DFT results

- dimanganese boride (Mn2B) (No. 70), (100)-plane biaxial strain: +3%: WC theoretical E_gap 0.0 eV [measured: unstrained Mn2B (phase not stated): band gap 0 eV (a metal, no gap)]
- PNi2GaO6 (R3): evGW0@r²SCAN theoretical E_gap 4.0 eV
- RuCo2Ni2Si10 (No. 160), (0001)-plane biaxial strain: -2.4%: HSE06 hybrid DFT theoretical E_gap 0.0 eV
- AgCd2GaS2Se2 (No. 8): HSEsol theoretical E_gap 0.9 eV
- MoVSeTe3 (P3m1): HSE06 hybrid DFT theoretical E_gap 0.0 eV
- W2Mn4GeSi (No. 123): HSE12 theoretical E_gap 0.0 eV
- BeAg2SnSe4 (No. 121), (001)-plane biaxial strain: +2%: HSE06 hybrid DFT theoretical E_gap 0.7 eV
- Sn3CGe2 (No. 115), ε_[001] = +0.75%, uniaxial: TASK theoretical E_gap 0.0 eV
- Li3AgLu4Te8 (No. 164): DFT-LDA theoretical E_gap 0.5 eV
- SrYAgSe3 (No. 63), biaxially strained by +1.5% in the (100) plane, cell otherwise fixed: HSE06 hybrid DFT theoretical E_gap 2.3 eV
- SiP2O7 (P63/m), -2% biaxial strain in the (0001) plane: WC theoretical E_gap 6.2 eV
- Ca3NiMnO6 (R-3c), -2.4% biaxial strain in the (11-20) plane: PBEsol+U (remark: not the ground state) theoretical E_gap 2.5 eV
- ZrS3 (Cmcm), at 1.5 GPa: DD-r²SCANH theoretical E_gap 2.0 eV [measured: ZrS3 (monoclinic, P21/m) at ambient pressure: optical gap 2.17 eV (single crystal, optical transmission)]
- Nb3Pt5 (No. 123): DFT (PBEsol) theoretical E_gap 0.0 eV
- Ga2B2N3P (No. 160): r2SCAN meta-GGA theoretical E_gap 1.1 eV
- SrMoW5S8 (No. 1), at p = 15 GPa: DFT (PBEsol) theoretical E_gap 0.0 eV
- TaRu2 (No. 181), at p = 6 GPa: TPSS theoretical E_gap 0.0 eV
- Ba3Ag3AuIn2 (Cm), +1% biaxial strain in the (100) plane: HSE06 hybrid DFT theoretical E_gap 0.0 eV
- Ti5Ni6Al (No. 71): HSE06 hybrid DFT theoretical E_gap 0.0 eV
- BaCaNH (P63mc): HSE06 hybrid DFT (remark: doubtful: the step to a band edge, which was taken from another method's bands, may not hold here) theoretical E_gap 2.7 eV
- PtPd2Tl (No. 123): PBEsol+DMFT theoretical E_gap 0.0 eV
- CdHg3STe3 (No. 25), at the lattice parameters of ZnHg3STe3: HSE12s theoretical E_gap 0.4 eV
- BaMg2LaFe (P4/mmm), +2% biaxial strain in the (001) plane: TM theoretical E_gap 0.0 eV
- VCoGe (No. 107): HSE06 hybrid DFT theoretical E_gap 0.0 eV